Relaxed structures from a DFT study of an O vacancy near the interface of nitrided SiO2 on 4H-SiC(11-20)

They can include metastable forms and reference structures, such as a clean host or a free molecule. Learned potentials proposed many of the starting structures, and made any amorphous part.

A periodic cell (C68H4N12O59Si107), relaxed in r2SCAN:
250
Lattice="10.6618 0 0 0 10.0772 0 0.2082 1.0451 27.3764" pbc="T T T"
Si 2.624 0.187 0.593
C 2.711 2.148 0.558
Si 0.935 2.897 0.632
Si 8.005 0.421 0.718
Si 9.937 5.404 0.672
Si 6.185 7.834 0.703
C 6.292 9.708 0.696
Si 6.254 2.871 0.78
N 0.862 4.66 0.847
Si 4.575 5.304 0.774
Si 0.927 7.857 0.766
N 0.994 9.62 0.845
N 7.84 2.17 0.906
N 6.199 4.623 0.894
N 4.611 7.056 0.901
N 9.999 7.154 0.893
C 0.029 2.144 2.128
C 8.921 4.685 2.117
C 7.192 7.189 2.146
C 3.606 9.675 2.123
C 8.95 9.718 2.149
Si 0.063 0.255 2.165
Si 5.364 0.28 2.196
C 5.334 2.163 2.243
Si 3.569 2.761 2.199
Si 8.899 2.794 2.172
C 3.569 4.658 2.216
Si 1.805 5.289 2.199
Si 7.151 5.301 2.194
C 1.861 7.17 2.217
Si 3.633 7.769 2.204
Si 8.967 7.816 2.174
Si 2.706 0.234 3.707
Si 8.057 0.264 3.729
C 2.68 2.134 3.724
C 8.051 2.167 3.747
Si 0.905 2.767 3.719
C 0.921 4.66 3.744
Si 9.808 5.299 3.722
C 9.816 7.2 3.745
Si 6.285 7.814 3.729
C 0.925 9.702 3.736
C 6.273 9.707 3.725
Si 6.258 2.783 3.761
C 6.271 4.677 3.756
Si 4.48 5.29 3.759
C 4.504 7.191 3.763
Si 0.944 7.809 3.751
Si 0.047 0.254 5.279
Si 5.381 0.254 5.27
C 5.368 2.15 5.287
C 10.698 2.148 5.273
Si 3.586 2.765 5.273
Si 8.925 2.776 5.287
C 3.59 4.656 5.288
C 8.925 4.666 5.27
Si 1.812 5.288 5.283
Si 7.149 5.298 5.288
C 1.827 7.185 5.286
C 7.161 7.193 5.273
Si 3.606 7.811 5.288
Si 8.935 7.815 5.282
C 3.6 9.7 5.262
C 8.931 9.704 5.274
C 2.702 2.147 6.818
C 8.034 2.151 6.826
Si 0.926 2.77 6.816
Si 6.256 2.775 6.824
C 0.927 4.659 6.822
C 6.259 4.664 6.826
Si 4.481 5.29 6.825
Si 9.815 5.294 6.815
C 4.489 7.187 6.827
C 9.821 7.188 6.819
Si 0.936 7.81 6.82
Si 6.266 7.813 6.812
C 0.933 9.699 6.824
C 6.263 9.701 6.812
Si 2.708 10.33 6.812
Si 8.041 10.334 6.816
C 7.156 7.188 8.346
Si 5.373 10.333 8.35
C 10.699 2.146 8.357
C 5.366 2.15 8.356
Si 3.59 2.771 8.364
Si 8.922 2.771 8.367
C 3.591 4.661 8.361
C 8.924 4.66 8.357
Si 1.815 5.29 8.359
Si 7.149 5.295 8.361
C 1.824 7.185 8.353
Si 3.6 7.811 8.364
Si 8.932 7.81 8.354
C 3.595 9.701 8.357
C 8.929 9.7 8.357
Si 10.706 10.329 8.369
C 2.697 2.146 9.911
C 8.028 2.147 9.909
Si 0.917 2.765 9.902
Si 6.251 2.775 9.894
C 0.923 4.654 9.896
C 6.258 4.663 9.9
Si 4.483 5.293 9.897
Si 9.808 5.286 9.899
C 4.495 7.189 9.903
C 9.825 7.182 9.888
Si 0.941 7.806 9.891
Si 6.272 7.812 9.885
C 0.933 9.695 9.92
C 6.263 9.701 9.883
Si 2.709 10.327 9.907
Si 8.041 10.33 9.898
C 10.689 2.139 11.441
C 5.367 2.16 11.427
C 3.603 4.667 11.434
C 8.907 4.652 11.446
Si 1.817 5.277 11.428
Si 7.134 5.296 11.442
C 1.836 7.184 11.414
C 7.163 7.193 11.415
Si 3.617 7.808 11.449
Si 8.951 7.81 11.424
C 8.924 9.702 11.441
Si 5.384 10.335 11.418
Si 3.577 2.775 11.454
Si 8.905 2.757 11.462
C 3.597 9.705 11.453
Si 10.702 10.318 11.473
C 8.005 2.136 13.042
C 2.651 2.151 13.033
Si 0.876 2.73 13.01
Si 6.234 2.778 12.989
C 0.912 4.634 12.976
C 6.248 4.669 13.027
Si 4.464 5.296 12.999
Si 9.825 5.293 12.958
C 4.539 7.181 13.017
C 9.876 7.18 12.956
Si 0.985 7.797 12.973
Si 6.304 7.812 12.974
C 6.278 9.706 12.961
Si 2.688 10.344 13.001
Si 8.056 10.31 13.01
C 0.934 9.685 13.073
N 2.003 7.111 14.241
N 10.56 2.013 14.328
N 5.212 2.143 14.272
N 3.472 4.624 14.308
N 7.313 7.16 14.27
N 8.996 9.593 14.349
Si 1.866 5.376 14.41
Si 8.925 7.831 14.432
Si 5.324 10.454 14.388
Si 8.975 2.775 14.538
Si 3.622 2.869 14.469
C 8.973 4.679 14.547
Si 7.218 5.404 14.474
Si 3.579 7.829 14.487
C 3.625 9.694 14.477
Si 10.588 10.336 14.563
H 3.114 10.045 15.383
O 6.272 10.056 15.623
O 0.898 5.163 15.726
O 9.625 7.122 15.747
H 8.392 2.278 15.805
O 6.431 5.04 15.839
Si 9.959 5.51 15.911
O 4.181 7.351 15.916
O 3.096 2.484 15.983
O 0.446 9.88 16.068
O 4.042 4.662 17.054
Si 5.593 5.161 17.214
Si 6.449 9.941 17.194
Si 3.258 3.301 17.395
O 9.511 5.064 17.4
Si 4.769 7.332 17.433
O 7.955 9.516 17.539
O 5.488 8.761 17.733
Si 0.594 9.911 17.698
O 6.246 1.329 17.81
O 1.819 3.567 18.049
O 0.446 1.371 18.146
O 6.279 4.051 18.203
O 2.034 9.324 18.161
O 4.144 2.535 18.528
O 3.555 7.231 18.516
O 10.171 9.097 18.608
Si 5.762 2.587 18.685
Si 0.903 2.642 19.007
Si 9.85 5 18.976
Si 8.612 9.322 18.996
O 0.438 5.984 19.312
Si 2.819 8.446 19.288
O 10.245 3.489 19.402
O 7.915 8.039 19.707
O 8.601 5.503 19.89
O 3.968 9.328 20.002
O 8.325 10.606 19.955
O 6.345 2.38 20.167
O 1.776 2.209 20.288
O 1.824 7.877 20.438
Si 0.678 6.781 20.706
Si 8.443 6.898 20.724
Si 7.228 1.247 20.921
O 9.918 7.422 21.177
Si 4.571 9.813 21.417
O 6.154 10.191 21.396
Si 2.346 1.856 21.74
O 3.746 1.071 21.772
O 1.046 5.737 21.896
O 7.47 6.689 21.991
O 8.052 2.005 22.097
O 1.186 0.98 22.468
O 4.313 8.634 22.496
O 2.652 3.177 22.63
O 9.689 4.148 22.635
O 7.01 4.273 22.896
Si 8.323 3.318 23.016
Si 0.186 5.187 23.158
Si 6.846 5.85 23.25
O 5.306 6.354 23.509
Si 4.937 7.928 23.806
O 10.185 6.404 23.963
O 6.39 8.574 24.038
Si 1.008 10.866 24.064
Si 2.31 3.41 24.193
O 1.205 4.57 24.241
O 10.114 10.761 24.413
O 8.562 2.826 24.55
O 1.879 9.604 24.53
O 7.69 6.03 24.631
O 1.634 2.081 24.817
O 8.881 8.298 25.043
O 7.544 10.559 25.012
O 3.597 3.76 25.086
Si 9.095 6.697 25.1
O 3.997 8.256 25.098
Si 8.878 1.373 25.18
Si 7.422 8.969 25.189
Si 2.841 9.191 25.76
Si 4.034 4.01 26.617
O 9.524 6.15 26.565
O 6.89 8.423 26.609
O 3.384 10.51 26.605
O 9.159 1.352 26.767
O 5.586 3.491 26.828
H 0.399 3.632 26.774
O 4.101 5.639 26.84
O 1.891 8.38 26.794
H 5.959 11.1 27.183

A periodic cell (C68H4N12O59Si107, charge +2), relaxed in r2SCAN:
250
Lattice="10.6618 0 0 0 10.0772 0 0.2082 1.0451 27.3764" pbc="T T T"
Si 2.64 0.187 0.602
C 2.731 2.151 0.577
Si 0.957 2.904 0.641
Si 8.024 0.432 0.715
Si 9.952 5.405 0.681
Si 6.211 7.839 0.71
C 6.311 9.714 0.701
Si 6.277 2.881 0.798
Si 4.596 5.314 0.788
Si 0.939 7.859 0.783
N 7.861 2.178 0.92
N 6.218 4.633 0.911
N 0.878 4.666 0.859
N 4.634 7.066 0.911
N 10.011 7.156 0.903
N 1.009 9.624 0.856
C 0.046 2.152 2.14
C 8.938 4.693 2.132
C 3.624 9.684 2.136
Si 0.079 0.263 2.171
Si 5.382 0.288 2.203
Si 3.588 2.769 2.212
Si 8.918 2.804 2.182
C 3.586 4.668 2.23
Si 1.822 5.298 2.206
Si 7.17 5.312 2.206
C 1.878 7.178 2.235
C 7.208 7.199 2.164
Si 3.651 7.779 2.211
Si 8.982 7.825 2.182
C 8.966 9.728 2.154
C 5.354 2.172 2.262
Si 2.722 0.246 3.714
Si 8.072 0.276 3.733
C 2.697 2.145 3.74
Si 0.922 2.779 3.725
Si 9.824 5.311 3.727
Si 6.299 7.827 3.738
C 0.941 9.714 3.749
C 6.289 9.719 3.742
C 8.067 2.178 3.762
Si 6.275 2.795 3.775
C 0.936 4.671 3.756
C 6.286 4.688 3.773
Si 4.496 5.302 3.766
C 4.519 7.202 3.775
C 9.831 7.213 3.758
Si 0.959 7.822 3.759
Si 0.06 0.269 5.283
Si 5.395 0.268 5.281
C 0.051 2.162 5.287
C 5.383 2.164 5.313
Si 3.601 2.78 5.28
Si 8.94 2.791 5.293
C 3.604 4.669 5.301
C 8.939 4.681 5.283
Si 1.827 5.302 5.284
Si 7.165 5.313 5.295
C 1.841 7.199 5.299
C 7.174 7.208 5.292
Si 3.619 7.826 5.29
Si 8.948 7.831 5.287
C 3.615 9.714 5.277
C 8.944 9.719 5.289
Si 2.721 0.27 6.816
Si 8.053 0.274 6.823
C 2.717 2.163 6.835
C 8.047 2.168 6.845
Si 0.94 2.788 6.817
Si 6.272 2.792 6.84
C 0.939 4.675 6.831
C 6.272 4.681 6.843
Si 4.495 5.308 6.825
Si 9.829 5.312 6.814
C 4.502 7.203 6.838
C 9.833 7.206 6.834
Si 0.947 7.828 6.819
Si 6.277 7.831 6.82
C 0.946 9.716 6.839
C 6.275 9.72 6.839
C 5.38 2.17 8.401
C 10.712 2.164 8.372
Si 3.603 2.791 8.365
Si 8.935 2.792 8.37
C 3.604 4.679 8.372
C 8.935 4.68 8.366
Si 1.828 5.31 8.352
Si 7.162 5.315 8.361
C 1.836 7.204 8.361
C 7.166 7.21 8.371
Si 3.61 7.83 8.357
Si 8.942 7.832 8.356
C 3.609 9.719 8.376
C 8.939 9.721 8.379
Si 10.717 10.349 8.37
Si 5.385 10.353 8.37
C 2.714 2.165 9.925
C 8.041 2.17 9.935
Si 0.931 2.787 9.898
Si 6.271 2.798 9.924
C 0.935 4.674 9.9
C 6.269 4.685 9.916
Si 4.497 5.314 9.888
Si 9.822 5.311 9.889
C 4.508 7.208 9.907
C 9.832 7.207 9.901
Si 0.95 7.827 9.88
Si 6.28 7.84 9.894
C 0.944 9.717 9.936
C 6.273 9.729 9.93
Si 2.721 10.346 9.908
Si 8.053 10.354 9.911
Si 3.59 2.8 11.445
C 3.616 4.685 11.439
C 8.919 4.679 11.447
Si 1.83 5.299 11.413
Si 7.153 5.334 11.426
C 1.844 7.205 11.411
C 7.168 7.233 11.446
Si 3.623 7.827 11.423
Si 8.958 7.84 11.424
C 5.374 2.177 11.524
C 10.703 2.161 11.452
Si 8.922 2.788 11.463
C 3.615 9.72 11.475
C 8.93 9.732 11.47
Si 10.712 10.343 11.473
Si 5.395 10.353 11.463
Si 9.853 5.32 12.932
Si 0.968 7.826 12.938
C 2.685 2.15 13.02
Si 0.888 2.745 13.003
Si 6.285 2.849 13.011
C 0.932 4.649 12.966
C 6.267 4.714 13.02
Si 4.468 5.316 12.981
C 4.548 7.198 13.006
C 9.873 7.207 12.958
Si 6.318 7.822 13.008
Si 2.699 10.344 12.996
Si 8.089 10.339 13.043
C 8.025 2.169 13.082
C 0.948 9.707 13.081
C 6.291 9.753 13.061
N 1.966 7.142 14.217
N 10.604 2.025 14.343
N 3.453 4.658 14.316
N 7.317 7.157 14.328
Si 1.84 5.41 14.396
Si 7.298 5.397 14.431
Si 3.532 7.821 14.396
Si 8.951 7.85 14.449
N 9.018 9.617 14.392
Si 9.04 2.808 14.544
Si 3.49 2.921 14.458
C 9.038 4.707 14.518
C 3.624 9.696 14.521
Si 5.343 10.392 14.529
N 5.277 2.389 14.611
Si 10.629 10.345 14.588
H 3.062 10.026 15.403
O 0.922 5.194 15.743
H 8.455 2.337 15.819
O 6.575 4.769 15.777
O 4.052 7.106 15.811
O 9.662 7.151 15.756
O 6.133 9.923 15.841
O 2.881 2.434 15.908
Si 9.978 5.537 15.907
Si 5.726 3.471 16.143
O 0.535 9.881 16.082
O 4.426 4.165 16.909
O 6.368 2.482 17.232
Si 4.506 7.158 17.284
Si 6.482 9.354 17.29
Si 3.248 3.103 17.364
O 9.471 5.07 17.361
O 5.909 7.818 17.511
O 8.046 9.387 17.53
Si 0.753 9.877 17.708
O 1.963 3.658 18.119
O 2.151 9.111 18.133
O 0.83 1.339 18.157
O 4.032 2.103 18.377
O 5.725 10.263 18.363
Si 5.616 1.788 18.517
O 3.504 6.931 18.462
O 10.287 9.149 18.626
Si 9.813 4.938 18.934
Si 0.997 2.682 19.029
Si 8.721 9.274 19.016
O 10.231 3.401 19.23
O 0.418 5.89 19.296
Si 2.839 8.224 19.322
O 8.015 7.99 19.698
O 6.352 2.21 19.874
O 8.573 5.424 19.864
O 8.386 10.568 19.922
O 4.124 8.892 19.995
O 1.738 2.397 20.407
O 1.829 7.71 20.442
Si 0.664 6.627 20.726
Si 8.446 6.813 20.732
Si 7.224 1.192 20.834
O 9.93 7.294 21.203
O 6.17 10.128 21.329
O 3.702 0.912 21.384
Si 4.611 9.665 21.357
Si 2.409 1.797 21.736
O 1.058 5.579 21.878
O 7.964 2.027 21.988
O 7.44 6.641 21.966
O 1.273 0.917 22.483
O 9.636 4.105 22.572
O 4.321 8.652 22.567
O 2.906 2.988 22.704
O 6.961 4.244 22.882
Si 8.271 3.286 22.977
Si 0.178 5.058 23.15
Si 6.832 5.818 23.259
O 5.302 6.334 23.523
Si 4.96 7.906 23.859
O 10.239 6.283 23.988
O 6.43 8.519 24.055
Si 1.066 10.8 24.085
Si 2.401 3.298 24.213
O 1.206 4.364 24.156
O 10.163 10.76 24.406
O 8.543 2.77 24.487
O 1.902 9.514 24.544
O 7.722 5.979 24.609
O 1.745 1.973 24.857
O 8.926 8.235 25.011
O 7.597 10.505 24.992
O 3.626 3.772 25.119
Si 9.131 6.634 25.098
Si 8.906 1.348 25.165
O 4.04 8.231 25.154
Si 7.476 8.92 25.196
Si 2.866 9.159 25.797
Si 4.059 4.019 26.648
O 9.536 6.125 26.58
O 6.955 8.409 26.632
O 3.4 10.49 26.625
O 9.17 1.371 26.754
H 0.426 3.633 26.78
O 1.91 8.358 26.827
O 5.609 3.497 26.85
O 4.122 5.647 26.858
H 5.972 11.105 27.19

A periodic cell (C68H4N12O59Si107, charge +1, net moment 1 μB), relaxed in r2SCAN:
250
Lattice="10.6618 0 0 0 10.0772 0 0.2082 1.0451 27.3764" pbc="T T T"
Si 2.635 0.177 0.599
C 2.727 2.139 0.57
Si 0.952 2.892 0.638
Si 8.02 0.415 0.718
Si 9.948 5.394 0.682
Si 6.205 7.825 0.706
C 6.307 9.7 0.698
Si 6.273 2.866 0.792
Si 4.591 5.299 0.784
Si 0.935 7.848 0.776
N 7.858 2.163 0.913
N 6.215 4.618 0.906
N 0.875 4.654 0.854
N 4.629 7.051 0.905
N 10.008 7.145 0.899
N 1.005 9.613 0.852
C 0.043 2.139 2.135
C 8.934 4.679 2.129
C 3.62 9.671 2.13
Si 0.076 0.25 2.17
Si 5.378 0.274 2.2
Si 3.585 2.756 2.209
Si 8.914 2.789 2.18
C 3.583 4.654 2.225
Si 1.819 5.285 2.204
Si 7.166 5.298 2.204
C 1.875 7.165 2.225
C 7.205 7.185 2.156
Si 3.647 7.765 2.208
Si 8.979 7.811 2.18
C 8.963 9.713 2.153
C 5.35 2.158 2.254
Si 2.72 0.232 3.713
Si 8.069 0.262 3.733
C 2.695 2.131 3.736
Si 0.919 2.765 3.724
Si 9.821 5.297 3.728
Si 6.297 7.812 3.735
C 0.938 9.7 3.743
C 6.286 9.704 3.735
C 8.065 2.164 3.756
Si 6.272 2.78 3.771
C 0.934 4.658 3.752
C 6.284 4.674 3.768
Si 4.494 5.288 3.766
C 4.516 7.189 3.769
C 9.829 7.198 3.752
Si 0.957 7.807 3.755
Si 0.059 0.255 5.283
Si 5.393 0.254 5.278
C 0.05 2.148 5.282
C 5.381 2.149 5.302
Si 3.6 2.766 5.282
Si 8.938 2.776 5.293
C 3.603 4.655 5.298
C 8.937 4.666 5.28
Si 1.825 5.288 5.286
Si 7.163 5.298 5.296
C 1.839 7.185 5.291
C 7.173 7.193 5.283
Si 3.618 7.811 5.29
Si 8.947 7.816 5.285
C 3.613 9.7 5.272
C 8.943 9.704 5.282
C 2.716 2.149 6.834
C 8.047 2.153 6.838
Si 0.939 2.773 6.82
Si 6.269 2.776 6.835
C 0.939 4.661 6.829
C 6.272 4.666 6.841
Si 4.494 5.293 6.83
Si 9.828 5.297 6.817
C 4.501 7.189 6.833
C 9.832 7.191 6.825
Si 0.947 7.813 6.818
Si 6.277 7.815 6.816
C 0.944 9.702 6.831
C 6.274 9.704 6.828
Si 2.72 10.333 6.818
Si 8.052 10.336 6.821
C 5.38 2.154 8.379
C 10.713 2.15 8.368
Si 3.604 2.776 8.375
Si 8.935 2.775 8.371
C 3.605 4.664 8.372
C 8.936 4.664 8.364
Si 1.828 5.295 8.357
Si 7.162 5.299 8.369
C 1.836 7.19 8.352
C 7.167 7.193 8.357
Si 3.61 7.816 8.361
Si 8.942 7.816 8.353
C 3.607 9.706 8.37
C 8.94 9.705 8.368
Si 5.384 10.337 8.364
Si 10.717 10.335 8.37
C 2.713 2.154 9.936
C 8.042 2.154 9.923
Si 0.932 2.772 9.906
Si 6.266 2.779 9.911
C 0.937 4.661 9.9
C 6.271 4.667 9.922
Si 4.497 5.298 9.899
Si 9.822 5.294 9.895
C 4.507 7.195 9.904
C 9.834 7.19 9.89
Si 0.951 7.814 9.878
Si 6.281 7.818 9.887
C 0.943 9.703 9.926
C 6.273 9.708 9.911
Si 2.721 10.335 9.913
Si 8.05 10.337 9.905
C 3.623 4.674 11.447
Si 1.836 5.288 11.419
C 1.849 7.194 11.399
C 7.168 7.199 11.423
Si 3.628 7.82 11.434
Si 8.955 7.82 11.416
Si 5.396 10.344 11.448
C 10.707 2.148 11.451
C 5.383 2.168 11.466
Si 3.596 2.783 11.476
Si 8.921 2.766 11.465
C 8.923 4.659 11.45
Si 7.151 5.301 11.453
C 3.61 9.716 11.47
C 8.929 9.711 11.454
Si 10.709 10.329 11.468
Si 9.854 5.307 12.94
C 9.882 7.195 12.942
Si 0.974 7.814 12.93
Si 0.896 2.738 13.015
Si 6.254 2.763 13.023
C 0.935 4.637 12.968
Si 4.487 5.316 12.992
C 4.554 7.192 13.007
Si 6.321 7.828 12.974
C 6.293 9.717 13.02
Si 2.691 10.344 13.008
Si 8.076 10.322 13.027
C 8.025 2.146 13.058
C 2.679 2.16 13.09
C 6.267 4.672 13.084
C 0.937 9.7 13.064
N 1.962 7.114 14.193
N 10.588 2.033 14.34
N 5.234 2.101 14.347
N 3.503 4.664 14.325
N 7.349 7.196 14.261
Si 1.863 5.389 14.389
Si 3.529 7.799 14.43
Si 8.963 7.86 14.426
N 9.019 9.619 14.374
Si 9.009 2.793 14.534
Si 3.652 2.916 14.511
C 9.023 4.699 14.532
Si 7.305 5.463 14.459
C 3.593 9.656 14.493
Si 5.306 10.38 14.463
Si 10.618 10.355 14.562
H 3.071 9.998 15.397
O 0.935 5.18 15.738
O 9.666 7.146 15.736
H 8.419 2.317 15.807
O 3.984 7.085 15.829
O 6.019 9.805 15.797
Si 9.989 5.535 15.904
O 6.666 5.265 15.983
O 3.135 2.778 16.095
O 0.52 9.924 16.061
Si 5.747 4.063 16.483
Si 4.362 6.804 17.332
Si 6.196 9.342 17.314
O 4.438 4.971 17.354
O 9.498 5.083 17.373
O 6.443 3.036 17.524
Si 3.301 3.546 17.521
O 5.58 7.842 17.643
O 7.771 9.346 17.595
Si 0.668 9.985 17.689
O 0.721 1.476 18.077
O 1.896 3.843 18.192
O 2.048 9.279 18.206
O 5.561 10.561 18.198
O 3.235 6.973 18.448
O 10.142 9.252 18.524
Si 5.649 2.051 18.58
O 4.136 2.64 18.551
Si 0.967 2.753 19.021
Si 9.8 5.008 18.955
Si 8.591 9.299 18.985
O 10.229 3.489 19.324
O 0.366 6.01 19.308
Si 2.754 8.293 19.295
O 7.969 8.02 19.754
O 8.544 5.469 19.876
O 8.332 10.593 19.923
O 6.347 2.25 20.004
O 4.083 8.921 19.957
O 1.751 2.346 20.349
O 1.757 7.842 20.482
Si 0.63 6.721 20.746
Si 8.415 6.845 20.762
Si 7.204 1.179 20.887
O 9.884 7.334 21.264
Si 4.581 9.641 21.332
O 6.144 10.099 21.334
O 3.689 0.898 21.431
Si 2.389 1.792 21.712
O 1.031 5.627 21.866
O 7.412 6.634 21.996
O 7.968 1.974 22.064
O 1.235 0.937 22.465
O 4.306 8.603 22.533
O 9.642 4.088 22.588
O 2.87 3.002 22.673
O 6.966 4.224 22.903
Si 8.278 3.269 23.002
Si 10.834 5.075 23.136
Si 6.818 5.798 23.277
O 5.287 6.312 23.547
Si 4.942 7.892 23.841
O 10.214 6.28 23.99
O 6.405 8.52 24.047
O 1.224 4.408 24.141
Si 1.047 10.812 24.066
Si 2.389 3.311 24.189
O 10.148 10.744 24.406
O 8.553 2.774 24.523
O 1.898 9.535 24.525
O 7.7 5.967 24.633
O 1.711 1.996 24.833
O 8.904 8.228 25.009
O 7.583 10.502 24.992
O 3.623 3.753 25.106
Si 9.111 6.628 25.103
O 4.02 8.229 25.135
Si 8.899 1.335 25.173
Si 7.454 8.915 25.186
Si 2.852 9.163 25.779
Si 4.053 4.004 26.637
O 9.528 6.119 26.582
O 6.936 8.4 26.622
O 3.391 10.488 26.614
O 9.168 1.341 26.76
O 5.605 3.484 26.841
H 0.423 3.624 26.775
O 1.895 8.36 26.808
O 4.117 5.633 26.852
H 5.971 11.092 27.187

A periodic cell (C68H4N12O59Si107, charge +1, net moment 1 μB), relaxed in r2SCAN:
250
Lattice="10.6618 0 0 0 10.0772 0 0.2082 1.0451 27.3764" pbc="T T T"
Si 2.64 0.188 0.603
C 2.73 2.151 0.576
Si 0.955 2.902 0.641
Si 8.025 0.432 0.713
Si 9.953 5.405 0.678
Si 6.211 7.838 0.713
C 6.311 9.713 0.704
Si 6.273 2.878 0.798
Si 4.594 5.312 0.788
Si 0.942 7.858 0.781
N 7.857 2.178 0.922
N 6.216 4.63 0.912
N 0.879 4.664 0.86
N 4.634 7.063 0.913
N 10.014 7.155 0.904
N 1.01 9.623 0.858
C 0.045 2.149 2.14
C 8.937 4.691 2.13
C 3.623 9.681 2.138
Si 0.079 0.26 2.173
Si 5.382 0.285 2.206
Si 3.586 2.766 2.213
Si 8.916 2.801 2.184
C 3.585 4.665 2.231
Si 1.821 5.295 2.209
Si 7.169 5.309 2.207
C 1.878 7.175 2.234
C 7.208 7.196 2.166
Si 3.651 7.776 2.213
Si 8.983 7.822 2.183
C 8.965 9.725 2.154
C 5.351 2.169 2.262
Si 2.722 0.241 3.717
Si 8.071 0.271 3.736
C 2.696 2.14 3.74
Si 0.92 2.774 3.728
Si 9.822 5.306 3.729
Si 6.3 7.821 3.741
C 0.94 9.709 3.75
C 6.288 9.714 3.743
C 8.066 2.173 3.762
Si 6.273 2.789 3.777
C 0.935 4.666 3.757
C 6.286 4.683 3.773
Si 4.495 5.297 3.769
C 4.519 7.198 3.777
C 9.831 7.208 3.759
Si 0.958 7.816 3.761
Si 0.06 0.262 5.288
Si 5.394 0.261 5.286
C 0.05 2.155 5.287
C 5.382 2.157 5.312
Si 3.6 2.773 5.283
Si 8.938 2.784 5.297
C 3.603 4.663 5.301
C 8.938 4.674 5.283
Si 1.825 5.295 5.289
Si 7.163 5.306 5.299
C 1.84 7.193 5.3
C 7.173 7.201 5.293
Si 3.619 7.819 5.296
Si 8.948 7.824 5.291
C 3.614 9.707 5.279
C 8.944 9.712 5.289
Si 2.721 0.26 6.822
Si 8.053 0.265 6.828
C 2.716 2.154 6.834
C 8.046 2.16 6.845
Si 0.938 2.779 6.822
Si 6.27 2.783 6.845
C 0.939 4.667 6.832
C 6.271 4.672 6.843
Si 4.494 5.299 6.83
Si 9.827 5.303 6.819
C 4.501 7.195 6.841
C 9.832 7.198 6.834
Si 0.947 7.819 6.826
Si 6.277 7.822 6.826
C 0.945 9.708 6.84
C 6.274 9.711 6.84
C 5.378 2.159 8.399
C 10.71 2.154 8.371
Si 3.601 2.78 8.37
Si 8.933 2.781 8.376
C 3.603 4.668 8.372
C 8.934 4.669 8.367
Si 1.826 5.299 8.359
Si 7.16 5.304 8.367
C 1.835 7.194 8.363
C 7.165 7.199 8.371
Si 3.61 7.818 8.368
Si 8.942 7.821 8.363
C 3.607 9.708 8.377
C 8.938 9.71 8.379
Si 5.383 10.341 8.376
Si 10.717 10.338 8.377
C 2.712 2.152 9.922
C 8.038 2.158 9.933
Si 0.929 2.775 9.903
Si 6.267 2.785 9.93
C 0.934 4.662 9.901
C 6.268 4.672 9.914
Si 4.495 5.302 9.896
Si 9.82 5.298 9.896
C 4.506 7.196 9.913
C 9.831 7.194 9.902
Si 0.95 7.814 9.891
Si 6.278 7.826 9.902
C 0.943 9.704 9.937
C 6.271 9.716 9.931
Si 2.721 10.332 9.917
Si 8.052 10.341 9.917
C 10.7 2.147 11.449
Si 3.586 2.785 11.449
C 3.616 4.672 11.438
C 8.917 4.666 11.447
Si 1.83 5.286 11.421
Si 7.149 5.319 11.432
C 1.844 7.191 11.415
C 7.167 7.218 11.447
Si 3.625 7.81 11.447
Si 8.957 7.826 11.433
C 5.371 2.161 11.517
Si 8.918 2.774 11.469
C 3.612 9.705 11.476
C 8.928 9.718 11.47
Si 5.392 10.335 11.472
Si 10.712 10.327 11.482
Si 9.855 5.307 12.937
C 2.68 2.133 13.007
Si 0.887 2.732 13.003
Si 6.275 2.829 13.016
C 0.931 4.637 12.967
C 6.263 4.695 13.014
Si 4.463 5.304 12.993
C 4.541 7.183 13.02
C 9.877 7.194 12.959
Si 0.98 7.809 12.958
Si 6.308 7.802 13.018
Si 2.701 10.324 13.009
Si 8.081 10.322 13.048
C 8.019 2.153 13.079
C 0.945 9.692 13.082
C 6.286 9.733 13.063
N 1.977 7.125 14.226
N 10.597 2.011 14.331
N 3.442 4.629 14.305
N 7.32 7.133 14.32
Si 1.845 5.4 14.405
Si 7.294 5.373 14.431
N 9.014 9.599 14.384
Si 9.037 2.795 14.544
Si 3.479 2.892 14.459
C 9.039 4.692 14.516
Si 3.561 7.79 14.485
Si 8.946 7.833 14.452
C 3.623 9.684 14.519
Si 5.336 10.378 14.539
N 5.271 2.356 14.59
Si 10.623 10.331 14.589
H 3.075 10.011 15.411
O 0.916 5.167 15.739
H 8.454 2.318 15.816
O 6.587 4.701 15.751
O 9.663 7.134 15.753
O 2.821 2.353 15.871
Si 9.978 5.521 15.911
O 4.098 7.142 15.856
O 6.145 9.997 15.854
Si 5.732 3.415 16.128
O 0.514 9.876 16.077
O 4.386 4.034 16.81
O 6.387 2.476 17.247
Si 3.222 3.018 17.328
Si 4.703 6.808 17.331
Si 6.458 9.35 17.296
O 9.475 5.058 17.366
O 5.929 7.863 17.494
O 8.041 9.446 17.517
Si 0.727 9.897 17.71
O 0.7 1.374 18.123
O 1.954 3.618 18.086
O 2.144 9.23 18.145
O 4.021 2.062 18.368
O 3.51 7.026 18.417
O 5.762 10.279 18.401
Si 5.617 1.789 18.524
O 10.271 9.148 18.623
Si 9.821 4.974 18.943
Si 0.971 2.683 19.013
Si 8.704 9.314 18.994
Si 2.883 8.265 19.247
O 10.241 3.449 19.282
O 0.424 5.933 19.277
O 8.006 8.04 19.71
O 6.333 2.244 19.89
O 8.583 5.47 19.869
O 8.391 10.608 19.919
O 4.112 8.981 19.997
O 1.744 2.348 20.367
O 1.85 7.772 20.394
Si 0.696 6.697 20.688
Si 8.464 6.867 20.724
Si 7.224 1.222 20.826
O 9.951 7.343 21.186
Si 4.617 9.7 21.353
O 6.181 10.162 21.355
O 3.733 0.963 21.469
Si 2.402 1.814 21.725
O 1.069 5.642 21.86
O 7.979 2.059 21.982
O 7.476 6.682 21.979
O 1.263 0.938 22.479
O 9.66 4.136 22.58
O 4.332 8.672 22.563
O 2.848 3.043 22.679
O 6.985 4.276 22.882
Si 8.292 3.314 22.965
Si 0.195 5.117 23.127
Si 6.853 5.85 23.249
O 5.318 6.355 23.519
Si 4.966 7.927 23.844
O 10.24 6.333 23.973
O 6.433 8.541 24.063
Si 1.058 10.828 24.076
Si 2.379 3.34 24.197
O 1.217 4.441 24.162
O 10.157 10.765 24.409
O 8.552 2.788 24.481
O 1.901 9.55 24.549
O 7.727 6.007 24.615
O 1.713 2.018 24.844
O 8.931 8.262 25.033
O 7.59 10.526 25.011
O 3.619 3.773 25.113
Si 9.138 6.66 25.092
O 4.039 8.244 25.146
Si 8.905 1.366 25.161
Si 7.476 8.938 25.202
Si 2.867 9.172 25.788
Si 4.054 4.018 26.64
O 9.548 6.134 26.572
O 6.953 8.414 26.635
O 3.402 10.5 26.625
O 9.173 1.386 26.754
O 5.604 3.496 26.85
H 0.424 3.635 26.781
O 1.915 8.367 26.823
O 4.118 5.646 26.859
H 5.972 11.102 27.193
